First-principles data

Compound  Case  Method  Remark  Stable charge state with the Fermi level at the VBM of monoclinic HfO2 [e]  Thermodynamically stable charge q with E_F at E_C of monoclinic HfO2 [e]
W on Hf's site near the interface of monoclinic HfO2(001) on amorphous SiO2  distance from interface 2 into m-HfO2: 1.1 Å, site bonded to 7 oxygen atoms  HISS  one site in one model; shallow levels aren't counted; includes a wider rearrangement of the stack  2  -3